Simulation summary

[r2SCAN+rVV10] IrO2/o-Hf0.5Zr0.5O2/IrO2 stack in short circuit ((001)-oriented Pca2_1 film, O-terminated (100) electrodes), 6 cation planes thick, ordered alloy, rutile IrO2 strained to fit the film, abrupt single-domain model, polarization counted from cubic fluorite, polarity named as it started, planes counted from the interface that the polarization points away from (remark: not checked against measurements; the film distorted out of its phase): polar cation–anion offset (out of plane, cation plane no. 2) = -0.02 Å, polar cation–anion offset (out of plane, cation plane no. 3) = 0.11 Å, polar cation–anion offset (out of plane, cation plane no. 4) = 0.04 Å, polar cation–anion offset (out of plane, cation plane no. 5) = 0.11 Å
[r2SCAN+rVV10] orthorhombic (Pca2_1) Hf0.5Zr0.5O2(001) ferroelectric capacitor with Mo(110) electrodes at zero bias, 8 cation planes thick, ordered alloy, bcc Mo strained to fit the film, abrupt single-domain model, polarization counted from cubic fluorite, with W in place of the metal of the electrode's first plane at its top interface, polarized away from the top interface, planes counted from the interface that the polarization points away from (remark: not checked against measurements): polar cation–anion offset (out of plane, cation plane no. 2) = 0.28 Å, polar cation–anion offset (out of plane, cation plane no. 3) = 0.29 Å, polar cation–anion offset (out of plane, cation plane no. 4) = 0.29 Å, polar cation–anion offset (out of plane, cation plane no. 5) = 0.29 Å, polar cation–anion offset (out of plane, cation plane no. 6) = 0.30 Å, polar cation–anion offset (out of plane, cation plane no. 7) = 0.29 Å